First-principles data

Mg$_3$Ni$_2$Si$_4$ (magnesium nickel silicide) (#12) | r2SCAN | formation energy: -0.24 eV/atom
Sr2CeUO6 (P21/c) | r²SCAN+U | formation energy: -3.55 eV/atom
HfTi2Co4As4 (Pm) | r2SCAN | formation energy: -0.62 eV/atom
Cr4AlB6 (Cmmm) | r2SCAN | formation energy: -0.37 eV/atom
Sc$_2$ZrSnC (scandium zirconium tin carbide) (#123) | r2SCAN | formation energy: -0.81 eV/atom
CuGaRhO$_4$ (copper gallium rhodium oxide) (#74) | r2SCAN | formation energy: -1.26 eV/atom
Na$_2$PbHgBr$_6$ (sodium lead mercury bromide) (#146) | r²SCAN+rVV10 | formation energy: -1.16 eV/atom
La$_2$PtAs$_2$ (lanthanum platinum arsenide) (#194) | r²SCAN+rVV10 | formation energy: -1.60 eV/atom
intermetallic TaW (#221) | r2SCAN | formation energy: -0.10 eV/atom
intermetallic CaIrZn$_3$ (#129) | r2SCAN | formation energy: -0.36 eV/atom
Ni$_3$Co$_3$Te$_8$ (nickel cobalt telluride) (#166) | r2SCAN | formation energy: -0.20 eV/atom
intermetallic Sc$_4$CoCu$_2$Zn (#166) | r2SCAN | formation energy: -0.30 eV/atom